Calculated properties

r²SCAN gives an O atom (bonded to 2 In, 1 Ga and 1 Zn; 3.35 Å from the defect) at interstitial H (charge -1; as a hydroxyl; nearest metals In at 2.7 Å, Zn at 2.7 Å, Zn at 2.7 Å, Ga at 2.9 Å and Zn at 3.0 Å) in a-InGaZnO (In:Ga:Zn = 2:1:2) (remark: not checked against measurements; a learned potential made the glass; metals trap two of the electrons, and in HSE06 such forms are almost never as stable as charge +1; includes a lasting rearrangement of the glass; without the cell's charged background, about 0.2 eV higher per unit of positive charge; with the core hole its sign may differ) an initial-state O 1s binding-energy shift (relative to its element's mean in the defect-free film) of -0.31 eV and an initial-state O 1s binding-energy shift (relative to the same atom without the defect) of 0.04 eV.